Calculated properties

crystal	symmetry	functional	result
AuTcF$_7$	P$\bar{1}$	r2SCAN+rVV10	calculated band-gap energy 0.73 eV
ordered Ba$_{0.5}$Sr$_{0.5}$ZrO$_3$	Pmc2$_1$	HSE06	calculated min. direct gap 5.04 eV